Compound	Space group	Case	Functional	Calculated band gap [eV]
yttrium hexaboride (YB6)	Pm-3m	+3% uniaxial deformation along [111], cell otherwise fixed	mBEEF	0.00
C4H6N6O3	C2/c	pressure: 4 GPa	r²SCAN+D3(BJ)-ATM	2.41
CsAgAu2Se2	C2/m	-1.6% biaxial strain in the (001) plane	MS1	1.88
ordered Ba0.5Sr0.5LiSb	P-3m1	-	GW (G0W0 from r²SCAN)	1.56
In3Ga3P5As	P3m1	-2% [1-100] uniaxial strain	HSE06@PBE	1.28
HfZrSi4C6	Cm	-	r²SCAN	0.67
BaCa2GaO4F	I4/mcm	-3% biaxial strain in the (001) plane, other dimensions held	GGA-PBEsol	4.61
RbZnInCl6	P312	lattice parameters set to CsZnInCl6 values	HSE	5.13